Simulation summary

formula & case & theory & total spin population on the Hf atoms [electrons] & total spin population on the O atoms [electrons] & total spin population on the Sn atoms [electrons] & total spin population on the Ti atoms [electrons] \\
\hline
m-HfO2 & Ti–Sn complex (TiHf–SnHf), charge -1, spin 1/2, about C1 symmetry & HSE & 0.02 & 0.08 & 0.00 & 0.90 \\